N12 run on AgBa2AsO6 (I4/m, no. 87), on the lattice of Ba2AgSbO6 finished: calculated minimum direct energy gap = 0.438 eV